Simulation summary

DFT (r2SCAN) run on indium zinc oxide (amorphous, 1 In per 3 Zn), O atom (bonded to 1 In and 3 Zn; 3.73 Å from the defect) at an O vacancy with one H 2.5 Å away (charge -1; as H on metal; the missing O was bonded to 1 In and 3 Zn; the metals nearest to the vacant site are Zn at 1.5 Å, Zn at 1.7 Å, In at 2.1 Å, Zn at 2.1 Å and Zn at 3.1 Å) (remark: such values missed their lab check; a learned potential made the glass; it may ionize in a larger cell; metals trap two of the electrons, and in HSE06 such forms are almost never as stable as charge +1) finished: ¹⁷O quadrupolar coupling constant C_Q = 3.28 MHz, electric-field-gradient (EFG) asymmetry η = 0.34
DFT (r2SCAN) run on amorphous In-Ga oxide (In:Ga = 3:1), O atom (bonded to 3 In and 1 Ga at 1.94 to 2.22 Å), defect-free, quenched sample 5 (remark: such values missed their lab check; a learned potential made the glass) finished: ¹⁷O quadrupolar coupling constant C_Q = -1.52 MHz, electric-field-gradient (EFG) asymmetry η = 0.15
DFT (r2SCAN) run on amorphous phase of In-Ga-Zn-O with 1:3:6 cation stoichiometry, O atom (bonded to 2 Ga and 2 Zn; 2.97 Å from the defect) at an O vacancy holding one H (charge +1; as H on metal; the missing O was bonded to 2 Ga and 2 Zn; nearest metals Zn at 1.8 Å, Ga at 1.9 Å, Ga at 2.4 Å, Zn at 2.4 Å and Ga at 3.5 Å) (remark: such values missed their lab check; a learned potential made the glass) finished: ¹⁷O quadrupolar coupling constant C_Q = -2.27 MHz, electric-field-gradient (EFG) asymmetry η = 0.39
HSE06 on r2SCAN geometries run on indium gallium oxide (amorphous, 1 In per 2 Ga), O atom (bonded to 1 In and 3 Ga; 2.77 Å from the defect) at interstitial H (charge -1; as H on metal; nearest metals Ga at 1.6 Å, In at 2.1 Å, Ga at 2.8 Å, Ga at 2.8 Å and Ga at 2.8 Å) (remark: such values missed their lab check; a learned potential made the glass; usually not the lowest form at this charge) finished: ¹⁷O quadrupolar coupling constant C_Q = -2.13 MHz
DFT (r2SCAN) run on amorphous In-Zn oxide (In:Zn = 1:2), O atom (bonded to 4 Zn; 3.06 Å from the defect) at an O vacancy holding one H (charge +1; as H on metal; the missing O was bonded to 4 Zn; nearest metals Zn at 1.8 Å, Zn at 1.8 Å, Zn at 2.0 Å, Zn at 2.4 Å and Zn at 3.1 Å) (remark: such values missed their lab check; a learned potential made the glass) finished: ¹⁷O quadrupolar coupling constant C_Q = -2.59 MHz, electric-field-gradient (EFG) asymmetry η = 0.39
DFT (r2SCAN) run on amorphous phase of In-Ga-Zn-O with 5:1:6 cation stoichiometry, O atom (bonded to 1 In and 3 Zn; 3.62 Å from the defect) at interstitial H (charge -1; as a hydroxyl; nearest metals Zn at 2.5 Å, Zn at 2.6 Å, Ga at 2.7 Å, In at 2.7 Å and In at 2.8 Å) (remark: such values missed their lab check; a learned potential made the glass; it may ionize in a larger cell; metals trap two of the electrons, and in HSE06 such forms are almost never as stable as charge +1; includes a lasting rearrangement of the glass) finished: ¹⁷O quadrupolar coupling constant C_Q = -2.56 MHz, electric-field-gradient (EFG) asymmetry η = 0.78
HSE06 on r2SCAN geometries run on amorphous phase of In-Ga-Zn-O with 2:1:2 cation stoichiometry, O atom (bonded to 3 In; 2.66 Å from the defect) at an O vacancy holding two H (charge 0; as two H on metals; the missing O was bonded to 1 In, 1 Ga and 1 Zn; nearest metals Ga at 1.7 Å, Zn at 2.1 Å, In at 2.2 Å, Zn at 3.4 Å and Ga at 3.5 Å) (remark: such values missed their lab check; a learned potential made the glass) finished: ¹⁷O quadrupolar coupling constant C_Q = 6.29 MHz
DFT (r2SCAN) run on amorphous In-Zn oxide (In:Zn = 1:1), O atom (bonded to 1 In and 2 Zn; 3.26 Å from the defect) at an O vacancy with one H 4.1 Å away (charge -1; as H on metal; the missing O was bonded to 2 In and 2 Zn; the metals nearest to the vacant site are Zn at 1.6 Å, In at 1.8 Å, In at 2.5 Å, In at 3.1 Å and Zn at 3.3 Å) (remark: such values missed their lab check; a learned potential made the glass; metals trap two of the electrons, and in HSE06 such forms are almost never as stable as charge +1) finished: ¹⁷O quadrupolar coupling constant C_Q = 4.88 MHz, electric-field-gradient (EFG) asymmetry η = 0.11
LAK on r2SCAN geometries run on gallium zinc oxide (amorphous, 5 Ga per 1 Zn), O atom (bonded to 2 Ga and 2 Zn; 3.27 Å from the defect) at an O vacancy with one H 2.1 Å away (charge -1; as H on metal; the missing O was bonded to 3 Ga; the metals nearest to the vacant site are Ga at 1.5 Å, Ga at 1.7 Å, Ga at 2.5 Å, Ga at 3.5 Å and Zn at 3.5 Å) (remark: such values missed their lab check; a learned potential made the glass; metals trap two of the electrons) finished: ¹⁷O quadrupolar coupling constant C_Q = -4.39 MHz
LAK on r2SCAN geometries run on non-crystalline Ga2O3, O atom (bonded to 3 Ga; 2.92 Å from the defect) at an O vacancy (charge 0; the missing O was bonded to 3 Ga; nearest metals Ga at 1.5 Å, Ga at 1.6 Å, Ga at 2.1 Å, Ga at 3.2 Å and Ga at 3.4 Å) (remark: such values missed their lab check; a learned potential made the glass; the sign means little, as η is near 1) finished: ¹⁷O quadrupolar coupling constant C_Q = 3.44 MHz
DFT (r2SCAN) run on amorphous Ga-Zn oxide (Ga:Zn = 1:1), O atom (bonded to 2 Ga and 2 Zn at 1.88 to 2.32 Å), defect-free, quenched sample 5 (remark: such values missed their lab check; a learned potential made the glass; the sign means little, as η is near 1) finished: ¹⁷O quadrupolar coupling constant C_Q = 2.60 MHz, electric-field-gradient (EFG) asymmetry η = 0.95
LAK on r2SCAN geometries run on amorphous phase of In-Ga-Zn-O with 3:1:1 cation stoichiometry, O atom (bonded to 2 In, 1 Ga and 1 Zn; 3.06 Å from the defect) at an O vacancy holding one H (charge -1; as H on metal; the missing O was bonded to 2 In and 2 Zn; nearest metals Zn at 1.7 Å, In at 2.2 Å, Zn at 2.3 Å, In at 2.6 Å and Zn at 3.7 Å) (remark: such values missed their lab check; a learned potential made the glass; it may ionize in a larger cell; metals trap two of the electrons, and in HSE06 such forms are almost never as stable as charge +1) finished: ¹⁷O quadrupolar coupling constant C_Q = -1.04 MHz